[r²SCAN+rVV10] RhBi₂ in P31m, no. 157: mass per unit volume = 11.42 g/cm³, E_hull (compound itself excluded from the hull) = 68 meV per atom, energy of cohesion = 3.77 eV atom⁻¹, Fermi-level density of states = 0.47 per eV per atom; vs experimental value: RhBi2 (arsenopyrite, P21/c): density 11.86 g/cm³ (298 K)